Computed values

r2SCAN+rVV10 on rescaled r2SCAN geometries gives P at a vacancy trap site in Ta (tantalum) (Im3̄m, No. 229) (equilibrium vacancies, 1 bar P2, compound formation excluded) (remark: not checked against measurements; beyond the dilute limit, so only a formal value) a common logarithm of the equilibrium P-to-host atom ratio in solid solution at 100 °C of 19.6, a common logarithm of the equilibrium P-to-host atom ratio in solid solution at 400 °C of 9.2 and a common logarithm of the equilibrium P-to-host atom ratio in solid solution at 800 °C of 4.5.